Formula, Space group, Theory, "Near-Fermi-level density of states (DOS, window half-width ≈ 0.4 eV) [states/eV per atom]", Voigt–Reuss–Hill shear modulus [GPa], Hill-averaged Young's modulus [GPa], νH, Longitudinal wave speed cL in a polycrystal [km s⁻¹], "Speed of sound (shear waves, polycrystal) [km s⁻¹]"
Mo₅Ta, No. 12, PBEsol, 0.549, 123.8, 322.1, 0.302, 6.105, 3.254